r²SCAN ΔSCF on r²SCAN+rVV10 geometries predicts that a surface Zr atom (bonded to 6 O, and to N of the adsorbate; 1.5 Å below the adsorbate-free surface's top heavy atom; one of 2 alike) beside intact adsorbed ZrCp(NMe2)3 on hydroxylated monoclinic ZrO$_{2}$($\bar{1}$11) surface (4.5 bridging OH/nm²) (surface concentration Γ = 0.75 nm⁻²) (remark: its lab check passed, but had no case like this; partly dissociated, with a bond stretched by over 18%; a bond of the surface opens; less sure for a transition metal in a compound) has a Zr 3d5/2 CLS relative to the substrate component of -0.05 eV, an initial-state Zr 3d5/2 chemical shift referenced to the substrate signal of 0.02 eV and a final-state contribution to the Zr 3d5/2 core-level shift relative to the substrate peak of -0.07 eV.